Simulation summary

We ran DFT (r2SCAN) on monoclinic Mg3Pt4Si2 (C2/m) and found that its atomic volume is 16.1 Å³ per atom.